First-principles data

Crystal	Space group	System	Theory	Remark	Result
CdSnO3	Pnma	+0.75% uniaxial strain along [010]	PBE	-	electron effective mass 0.14 m0
Pd3Ni3GeSi2	P-6, #174	+0.5% biaxial strain in the (0001) plane	SevenNet-l3i5 (machine-learned potential)	-	strain energy per atom 0.277 meV atom⁻¹; direction-averaged in-plane stress σip (positive for tension) 0.672 GPa
Zr2CSi	Pmmn, #59	-	LAK	-	DOS near EF (about ±0.2 eV) 0.218 states/eV per atom
Pb4GeSn3	Cm, #8	-	WC	doubtful: it includes the strain energy of another functional's geometry	heat of formation 0.2 eV/atom